First-principles data

Ga2Bi2Te5 [P-3m1]; TM; D(E) averaged from about 0.2 eV below to about 0.2 eV above EF: 0.366 states/eV per atom